First-principles data

Task: estimate the SevenNet-l3i5 (machine-learned potential) result for In<sub>2</sub>Pu (P6/mmm, no. 191) (remark: not the ground state).
Answer: Voigt–Reuss–Hill shear modulus 27.77 GPa, VRH Young's modulus 80.48 GPa, single-crystal elastic constant C11 397.8 GPa, single-crystal elastic constant C12 335.9 GPa, single-crystal elastic constant C13 183.7 GPa and single-crystal elastic constant C33 287.9 GPa

Q: What does SevenNet-l3i5 (machine-learned potential) give for Ni<sub>4</sub>Co (R-3m, no. 166)?
A: The Voigt–Reuss–Hill shear modulus is 92.56 GPa, the VRH Young's modulus is 244.2 GPa, the single-crystal elastic constant C11 is 375.7 GPa, the single-crystal elastic constant C12 is 165.0 GPa, the single-crystal elastic constant C13 is 132.4 GPa and the single-crystal elastic constant C33 is 413.1 GPa.

Q: What does EAM (force field) give for NiCo<sub>3</sub>Fe<sub>3</sub> (I4mm, no. 107)?
A: The Voigt–Reuss–Hill shear modulus is 47.35 GPa, the VRH Young's modulus is 128.2 GPa, the single-crystal elastic constant C11 is 246.6 GPa, the single-crystal elastic constant C12 is 56.39 GPa, the single-crystal elastic constant C13 is 137.6 GPa and the single-crystal elastic constant C33 is 157.2 GPa.

Task: estimate the PET-OMat-S (machine-learned potential) result for FePdNi (Imm2).
Answer: Voigt–Reuss–Hill shear modulus 92.50 GPa, VRH Young's modulus 229.6 GPa, ΔE (vs. Amm2 phase) -8.58 meV per atom, Voigt-Reuss-Hill Poisson ratio ν<sub>VRH</sub> 0.241, longitudinal wave speed c<sub>L</sub> in a polycrystal 5.197 km/s and polycrystalline transverse sound velocity 3.035 km/s

Task: estimate the PET-MAD-S 1.6 (machine-learned potential) result for Na2LaInSe4 (P2/m) (on the lattice of Na2LaBiSe4).
Answer: Voigt–Reuss–Hill shear modulus 20.13 GPa, VRH Young's modulus 49.58 GPa, Voigt-Reuss-Hill Poisson ratio ν<sub>VRH</sub> 0.231, longitudinal wave speed c<sub>L</sub> in a polycrystal 3.535 km/s, polycrystalline transverse sound velocity 2.090 km/s and θ<sub>D</sub> from elastic constants 227.8 K

Task: estimate the DFT-r2SCAN result for PtCeSi (P6<sub>3</sub>/mmc, no. 194).
Answer: Voigt–Reuss–Hill shear modulus 41.60 GPa, VRH Young's modulus 112.1 GPa, single-crystal elastic constant C11 220.0 GPa, single-crystal elastic constant C12 137.2 GPa, single-crystal elastic constant C13 84.37 GPa and single-crystal elastic constant C33 126.9 GPa

Task: estimate the PET-OMat-S (machine-learned potential) result for Nb<sub>2</sub>NiLaO<sub>7</sub>Cl (P4/mmm, no. 123).
Answer: Voigt–Reuss–Hill shear modulus 48.55 GPa, VRH Young's modulus 130.2 GPa, single-crystal elastic constant C11 237.7 GPa, single-crystal elastic constant C12 34.65 GPa, single-crystal elastic constant C13 112.7 GPa and single-crystal elastic constant C33 266.4 GPa

Q: What does MACE-MPA-0 (machine-learned potential) give for TaNbInSi (P-3m1)?
A: The Voigt–Reuss–Hill shear modulus is 43.79 GPa, the VRH Young's modulus is 117.4 GPa, the single-crystal elastic constant C11 is 155.2 GPa, the single-crystal elastic constant C12 is 96.87 GPa, the single-crystal elastic constant C13 is 112.4 GPa and the single-crystal elastic constant C33 is 155.8 GPa.

Task: estimate the PET-OMat-S (machine-learned potential) result for PdLa<sub>2</sub> (Pnma, no. 62).
Answer: Voigt–Reuss–Hill shear modulus 8.03 GPa, VRH Young's modulus 22.62 GPa, Voigt-Reuss-Hill Poisson ratio ν<sub>VRH</sub> 0.409, longitudinal wave speed c<sub>L</sub> in a polycrystal 2.685 km/s, polycrystalline transverse sound velocity 1.055 km/s and θ<sub>D</sub> from elastic constants 115.2 K

Task: estimate the PET-OMat-S (machine-learned potential) result for AlNb<sub>2</sub>MoC<sub>3</sub> (R3m, no. 160).
Answer: Voigt–Reuss–Hill shear modulus 50.17 GPa, VRH Young's modulus 140.0 GPa, single-crystal elastic constant C11 407.4 GPa, single-crystal elastic constant C12 134.3 GPa, single-crystal elastic constant C13 133.6 GPa and single-crystal elastic constant C33 380.3 GPa

Q: What does PET-OMat-S (machine-learned potential) give for Ga<sub>3</sub>ZnMg<sub>2</sub>Sr<sub>2</sub>Si<sub>4</sub> (Cm, no. 8)?
A: The Voigt–Reuss–Hill shear modulus is 25.90 GPa, the VRH Young's modulus is 66.34 GPa, the Voigt-Reuss-Hill Poisson ratio ν<sub>VRH</sub> is 0.281, the longitudinal wave speed c<sub>L</sub> in a polycrystal is 4.549 km/s, the polycrystalline transverse sound velocity is 2.513 km/s and the θ<sub>D</sub> from elastic constants is 304.1 K.

Q: What does GAM give for PbGeS<sub>2</sub> (P4/mmm, no. 123)?
A: The Voigt–Reuss–Hill shear modulus is 31.63 GPa, the VRH Young's modulus is 77.93 GPa, the single-crystal elastic constant C11 is 88.60 GPa, the single-crystal elastic constant C12 is 37.31 GPa and the single-crystal elastic constant C13 is 19.24 GPa.

Q: What does PET-OMat-S (machine-learned potential) give for Ni<sub>3</sub>B<sub>2</sub> (Immm, no. 71)?
A: The Voigt–Reuss–Hill shear modulus is 73.12 GPa, the VRH Young's modulus is 199.4 GPa, the Voigt-Reuss-Hill Poisson ratio ν<sub>VRH</sub> is 0.364, the longitudinal wave speed c<sub>L</sub> in a polycrystal is 6.675 km/s, the polycrystalline transverse sound velocity is 3.090 km/s and the θ<sub>D</sub> from elastic constants is 506.3 K.

Task: estimate the DFT-PBEsol result for SrB6 (Pm-3m).
Answer: Voigt–Reuss–Hill shear modulus 111.8 GPa, VRH Young's modulus 269.4 GPa, single-crystal elastic constant C11 427.1 GPa, single-crystal elastic constant C12 14.56 GPa, single-crystal elastic constant C44 72.32 GPa and Voigt-Reuss-Hill Poisson ratio ν<sub>VRH</sub> 0.205

Task: estimate the DFT-PBEsol result for CuBaO<sub>2</sub> (Cmmm, no. 65).
Answer: Voigt–Reuss–Hill shear modulus 25.70 GPa, VRH Young's modulus 71.15 GPa, Voigt-Reuss-Hill Poisson ratio ν<sub>VRH</sub> 0.385, longitudinal wave speed c<sub>L</sub> in a polycrystal 4.593 km/s, polycrystalline transverse sound velocity 1.989 km/s and θ<sub>D</sub> from elastic constants 271.9 K

Q: What does PET-OMat-S (machine-learned potential) give for Pt<sub>3</sub>Pd<sub>3</sub>Si<sub>8</sub> (P2/m, no. 10)?
A: The Voigt–Reuss–Hill shear modulus is 34.31 GPa, the VRH Young's modulus is 95.19 GPa, the Voigt-Reuss-Hill Poisson ratio ν<sub>VRH</sub> is 0.387, the longitudinal wave speed c<sub>L</sub> in a polycrystal is 4.745 km/s, the polycrystalline transverse sound velocity is 2.035 km/s and the θ<sub>D</sub> from elastic constants is 270.8 K.

Task: estimate the PET-OMat-S (machine-learned potential) result for WTiSiC3 (P3m1).
Answer: Voigt–Reuss–Hill shear modulus 58.22 GPa, VRH Young's modulus 158.6 GPa, single-crystal elastic constant C11 295.1 GPa, single-crystal elastic constant C12 130.3 GPa, single-crystal elastic constant C13 123.8 GPa and single-crystal elastic constant C33 382.4 GPa

Q: What does DFT-r2SCAN give for Cd2Hg4Se3Te3 (P3m1)?
A: The Voigt–Reuss–Hill shear modulus is 13.76 GPa, the VRH Young's modulus is 37.42 GPa, the single-crystal elastic constant C11 is 67.61 GPa, the single-crystal elastic constant C12 is 35.44 GPa, the single-crystal elastic constant C13 is 30.59 GPa and the single-crystal elastic constant C33 is 71.51 GPa.

Task: estimate the EAM (force field) result for Au<sub>8</sub>Pd<sub>3</sub> (C2/m, no. 12).
Answer: Voigt–Reuss–Hill shear modulus 33.07 GPa, VRH Young's modulus 93.27 GPa, Voigt-Reuss-Hill Poisson ratio ν<sub>VRH</sub> 0.410, longitudinal wave speed c<sub>L</sub> in a polycrystal 3.521 km/s, polycrystalline transverse sound velocity 1.375 km/s and θ<sub>D</sub> from elastic constants 182.8 K

Task: estimate the DFT-PBEsol result for Na3NpO4 (Fmmm).
Answer: Voigt–Reuss–Hill shear modulus 45.91 GPa, VRH Young's modulus 112.9 GPa, maximum atom-resolved spin moment 1.667 μ_B, Voigt-Reuss-Hill Poisson ratio ν<sub>VRH</sub> 0.230, longitudinal wave speed c<sub>L</sub> in a polycrystal 4.729 km/s and polycrystalline transverse sound velocity 2.800 km/s

Task: estimate the PET-OMat-S (machine-learned potential) result for Ag2CdGeSeTe3 (Ama2).
Answer: Voigt–Reuss–Hill shear modulus 13.46 GPa, VRH Young's modulus 36.19 GPa, highest phonon frequency at q = 0 for the cell used in the calculation 222.6 1/cm, energy per atom referenced to the Cm-ordered phase with 50% unlike pairs 3.494 meV per atom, Voigt-Reuss-Hill Poisson ratio ν<sub>VRH</sub> 0.344 and longitudinal wave speed c<sub>L</sub> in a polycrystal 3.169 km/s

Q: What does PET-OMat-S (machine-learned potential) give for ZnV<sub>4</sub>C<sub>2</sub>As (P-6m2, no. 187)?
A: The Voigt–Reuss–Hill shear modulus is 98.74 GPa, the VRH Young's modulus is 245.0 GPa, the single-crystal elastic constant C11 is 282.1 GPa, the single-crystal elastic constant C12 is 90.85 GPa, the single-crystal elastic constant C13 is 105.4 GPa and the single-crystal elastic constant C33 is 251.1 GPa.

Task: estimate the MACE-MPA-0 (machine-learned potential) result for Ga2Ge2O7 (C2/c).
Answer: Voigt–Reuss–Hill shear modulus 48.43 GPa, VRH Young's modulus 123.0 GPa, highest phonon frequency at q = 0 for the cell used in the calculation 853.0 1/cm, Voigt-Reuss-Hill Poisson ratio ν<sub>VRH</sub> 0.270, longitudinal wave speed c<sub>L</sub> in a polycrystal 5.668 km/s and polycrystalline transverse sound velocity 3.184 km/s

Task: estimate the PET-OMat-S (machine-learned potential) result for EuFe5 (P6/mmm).
Answer: Voigt–Reuss–Hill shear modulus 47.79 GPa, VRH Young's modulus 122.4 GPa, single-crystal elastic constant C11 138.8 GPa, single-crystal elastic constant C12 48.89 GPa, single-crystal elastic constant C13 76.66 GPa and single-crystal elastic constant C33 168.8 GPa